Calculated properties

Calculations on the gas-phase dissociative electron attachment e⁻ + CF3OO → CF3O + O⁻ (parent molecule: trifluoromethylperoxyl radical) with r2SCAN-D4//ωB97X-D3(BJ) (remark: not checked against measurements) yield a minimum energy thermochemically required for the reaction at 0 K of 1.19 eV.

With ωB97M-V//ωB97X-D3(BJ), we obtain for the gas-phase dissociative ionization e⁻ + AlH(NMe2)2 → Al(NMe2)2 + H⁺ + 2 e⁻ (remark: not checked against measurements) a minimum energy thermochemically required for the reaction at 0 K of 17.27 eV.

Calculations on the gas-phase dissociative electron attachment e⁻ + tBu-dad → (CH3)3CNCHCNC(CH3)3 + H⁻ (parent molecule: 1,4-di-tert-butyl-1,4-diazabutadiene) with B2GP-PLYP-D3(BJ)//ωB97X-D3(BJ) (remark: not checked against measurements) yield a minimum energy thermochemically required for the reaction at 0 K of 3.47 eV.

Calculations on the gas-phase ion-pair formation e⁻ + AlMe2(O2CH) → AlMe(O2CH)⁺ + CH3⁻ + e⁻ with B2GP-PLYP-D3(BJ)//ωB97X-D3(BJ) (remark: not checked against measurements) yield a minimum energy thermochemically required for the reaction at 0 K of 9.96 eV.